At the r2SCAN meta-GGA level, intermetallic Y<sub>2</sub>Rh<sub>2</sub>In<sub>3</sub> [C2/m] shows an average volume of yttrium atoms by Bader partitioning of 16.4 Å^3, an average volume of rhodium atoms by Bader partitioning of 24.5 Å^3 and an average volume of indium atoms by Bader partitioning of 23.0 Å^3.

According to HSE06 hybrid DFT, the thallium neptunium zirconium selenide Tl<sub>2</sub>Np<sub>2</sub>ZrSe<sub>6</sub> [C2/m] has a calculated energy band gap of 1.1 eV.

According to r2SCAN shifted to the HSE06 gap, Rb2SbClF6 [C2/m] has a n<sub>b</sub>(589 nm) of 1.43, an index of refraction at 589 nm along a principal axis tilted 18° from a of 1.45 and an index of refraction at 589 nm for light polarized 40° from the c-axis of 1.45.

According to r2SCAN meta-GGA, Na2TiGeO5 [P4/nmm] has an average volume of sodium atoms by Bader partitioning of 8.2 Å^3, an average volume of titanium atoms by Bader partitioning of 7.8 Å^3, an average volume of germanium atoms by Bader partitioning of 7.8 Å^3 and an average volume of oxygen atoms by Bader partitioning of 16.3 Å^3.

According to r2SCAN+SOC, Cs3HF2 [I4/mmm] has a SOC-induced valence-band spin splitting of 0.00 meV, a valence-band linear Rashba/Dresselhaus spin-splitting coefficient of 0.00 eV Å, a conduction-electron spin splitting of 0.00 meV and a linear spin-splitting coefficient of the conduction band of 0.00 eV Å.

According to r2SCAN+rVV10, the potassium indium arsenide K<sub>2</sub>InAs<sub>2</sub> [C2/m] has an interband imaginary permittivity ε″ at 0.5 eV of 1.0, an interband imaginary permittivity ε″ at 0.75 eV of 0.71, an interband imaginary permittivity ε″ at 1 eV of 1.7, an interband imaginary permittivity ε″ at 1.25 eV of 2.3, an interband imaginary permittivity ε″ at 1.5 eV of 2.6 and an interband imaginary permittivity ε″ at 2 eV of 5.2.

At the r2SCAN+U+rVV10 level, (NH4)2Fe(SO4)2·6H2O [P21/c] shows a V<sub>zz</sub> at the S nucleus of -1.28 ×10²¹ V/m², an electric field gradient asymmetry η at the sulfur nucleus of 0.24, a magnitude of the S quadrupole coupling constant of 2.14 MHz and a position of the highest-frequency peak in the sulfur NQR spectrum of 1.08 MHz.

At the r2SCAN+rVV10 level, C<sub>12</sub>H<sub>20</sub>MnN<sub>6</sub>O<sub>8</sub>S<sub>2</sub> [C2/m] shows a mean atoms-in-molecules (AIM) charge on Mn of 1.60 e, a mean atoms-in-molecules (AIM) charge on C of 0.40 e, a mean atoms-in-molecules (AIM) charge on O of -0.96 e, a mean atoms-in-molecules (AIM) charge on N of -0.95 e, a mean atoms-in-molecules (AIM) charge on H of 0.33 e and a mean atoms-in-molecules (AIM) charge on S of 0.17 e.

According to r2SCAN+rVV10, CsK2AcCl6 [P21/c] has a magnitude of the K quadrupole coupling constant of 1.83 MHz, a position of the highest-frequency peak in the potassium NQR spectrum of 1.06 MHz, a V<sub>zz</sub> at the Ac nucleus of -13.4 ×10²¹ V/m² and an electric field gradient asymmetry η at the actinium nucleus of 0.67.

At the r2SCAN+U level, Sr3CrNb2O9 [P-3m1] shows a chromium site moment of 2.27 Bohr magnetons and a niobium site moment of -0.19 Bohr magnetons.

At the r2SCAN meta-GGA level, intermetallic Nb<sub>6</sub>FeIr [Pm-3] shows a formation energy of -0.2 eV per atom.

At the r2SCAN meta-GGA level, LaPd4Au [Cmmm] shows a plasma frequency of 3.98 eV, an RMS Fermi velocity of 4.81 ×10⁵ m/s, a ρλ of 17.0 ×10⁻¹⁶ Ω m², a min. plasma freq. of 3.72 eV, a maximum plasma frequency of 4.33 eV and a ρλ along the most favorable axis of 14.5 ×10⁻¹⁶ Ω m².

According to r2SCAN meta-GGA, BaCu2Si2O7 [Pnma] has a K<sub>0</sub> of 94 GPa.

According to r2SCAN+rVV10, C<sub>13</sub>H<sub>13</sub>NO<sub>3</sub>S [P-1] has a distance between the nearest hydrogen and nitrogen atoms of 1.03 angstrom, a distance between the nearest carbon and hydrogen atoms of 1.08 angstrom, a distance between the nearest carbon and oxygen atoms of 1.37 angstrom, a NN C–C separation of 1.39 angstrom and a distance between the nearest oxygen and sulfur atoms of 1.44 angstrom.

At the r2SCAN shifted to the HSE06 gap level, the cesium cadmium scandium oxide CsCdScO<sub>3</sub> [Cmcm] shows a n<sub>∞</sub> of 1.94, a high-frequency dielectric constant ε<sub>∞</sub> of 3.77, a refractive index n (λ = 589 nm) of 1.98, a static electronic birefringence of 0.048, a birefringence Δn at 589 nm of 0.051 and a V<sub>d</sub> of 34.

At the r2SCAN meta-GGA level, intermetallic La<sub>7</sub>Co<sub>2</sub>Ga<sub>2</sub> [Cmmm] shows an optical absorption per unit volume of a small spherical particle in water between 400 and 700 nm of 15 μm²/μm³ and an optical absorption per unit volume of a small spherical particle in water between 700 and 1350 nm of 5.3 μm²/μm³.

At the r2SCAN meta-GGA level, the scandium titanium platinum nitride ScTi<sub>2</sub>PtN [I4/mcm] shows a magnitude of the Ti quadrupole coupling constant of 33.8 MHz, a position of the highest-frequency peak in the titanium NQR spectrum of 6.59 MHz, a V<sub>zz</sub> at the N nucleus of 0.11 ×10²¹ V/m², an electric field gradient asymmetry η at the nitrogen nucleus of 0.00, a magnitude of the N quadrupole coupling constant of 0.057 MHz and a position of the highest-frequency peak in the nitrogen NQR spectrum of 0.042 MHz.

According to r2SCAN meta-GGA, In3Sn5 [Pmmm] has a density of states at the Fermi level with spin-orbit coupling of 0.49 per eV per atom.

At the r2SCAN meta-GGA level, intermetallic Ba<sub>3</sub>CuGa<sub>3</sub> [C2/m] shows a Ga 4p electron count per atom (filled states) of 2.8 and a DOS-weighted average of E − E<sub>F</sub> over occupied Ga 4p states of -1.51 eV.

At the r2SCAN+rVV10 level, LuScO<sub>2</sub>I<sub>2</sub> [C2/m] shows a hole eff. mass (b direction) of 0.30 mₑ, a hole eff. mass (3° from c) of 6.3 mₑ and an effective hole mass along a direction tilted 3° from the normal to the b–c plane of 17 mₑ.

At the r2SCAN meta-GGA level, CsNi(CN)<sub>2</sub>Br [I4/mmm] shows a B/G ratio of 2.28, a speed of longitudinal sound waves of 3.84 km/s, a transverse elastic wave velocity v<sub>t</sub> of 2.02 km/s, a mean sound velocity v<sub>m</sub> of 2.26 km/s, a Debye temp. of 244 K and an amorphous limit of the lattice thermal conductivity of 0.58 W/m·K.

At the HSE06 hybrid DFT level, the copper cobalt oxide Cu<sub>3</sub>Co<sub>9</sub>O<sub>16</sub> [C222] shows a largest unsigned sphere-projected magnetic moment among cobalt sites of 2.48 Bohr magnetons and a largest unsigned sphere-projected magnetic moment among copper sites of 0.75 Bohr magnetons.

According to r2SCAN+rVV10, Ba2GaSe4 [P21/c] has an average volume of barium atoms by Bader partitioning of 27.4 Å^3, an average volume of gallium atoms by Bader partitioning of 14.3 Å^3 and an average volume of selenium atoms by Bader partitioning of 35.9 Å^3.

At the r2SCAN meta-GGA level, the strontium magnesium platinum germanide SrMg<sub>2</sub>Pt<sub>4</sub>Ge<sub>4</sub> [I-42m] shows a ρλ figure of merit along the worst transport axis of 27.9 ×10⁻¹⁶ Ω m².

At the r2SCAN+rVV10 level, C12H13ClN2OS [P-1] shows an electron band mass of 14.00 mₑ.

According to r2SCAN meta-GGA, the yttrium platinum silicide YPt<sub>2</sub>Si<sub>2</sub> [Fmmm] has an average volume of yttrium atoms by Bader partitioning of 14.8 Å^3, an average volume of platinum atoms by Bader partitioning of 21.9 Å^3 and an average volume of silicon atoms by Bader partitioning of 13.6 Å^3.

At the r2SCAN meta-GGA level, intermetallic Y<sub>3</sub>Ni<sub>4</sub>Cu<sub>2</sub> [C2/m] (remark: metallic, and in good metals electrons carry most of the heat) shows a B/G ratio of 3.08, a speed of longitudinal sound waves of 4.73 km/s, a transverse elastic wave velocity v<sub>t</sub> of 2.25 km/s, a mean sound velocity v<sub>m</sub> of 2.53 km/s, a Debye temp. of 293 K and an amorphous limit of the lattice thermal conductivity of 0.78 W/m·K.

At the r2SCAN+rVV10 shifted to the HSE06 gap level, (H<sub>3</sub>O)PF<sub>6</sub> [P-1] shows an index of refraction at 589 nm along a principal axis tilted 40° from a of 1.38, a n(589 nm) at 40° from the b axis of 1.40 and an index of refraction at 589 nm along a principal axis tilted 51° from a of 1.41.

At the r2SCAN meta-GGA level, Ca2Ti6O11N2 [Cm] shows a volume per atom of 12 A^3/atom.

At the r2SCAN meta-GGA level, the cadmium beryllium oxide CdBeO<sub>2</sub> [I-42d] shows a K<sub>0</sub> of 154 GPa.

At the r2SCAN meta-GGA level, Y<sub>6</sub>BiAs<sub>2</sub>S<sub>3</sub> [C2/m] shows a ρλ figure of merit along the worst transport axis of 31.8 ×10⁻¹⁶ Ω m².

At the r2SCAN+rVV10 level, C<sub>14</sub>H<sub>30</sub>N<sub>4</sub>O<sub>10</sub> [P-1] shows a calculated minimum vertical gap between the valence and conduction bands of 3.50 eV.